First-principles data

When tetragonal CaO6PbTe (#102) is calculated with r²SCAN+rVV10, the rigidity modulus is 50 GPa and the elastic modulus (E) is 133 GPa. We ran DFT (r2SCAN) on Li5FeN3 (Cc) and found that its magnetic moment is 0.0 μB per atom. When trigonal GaSnTi6 (#164) is calculated with DFT-PBE, the magnetic moment is 0.0 μB per atom. We ran r²SCAN+U on monoclinic FeO4P (#9) and found that its crystallographic density D_x is 2.50 g/cm³ and its energy above the convex hull of competing phases is 29 meV per atom. Experiment gives FeO4P (phase not stated) a density of 3.04 g/cm³.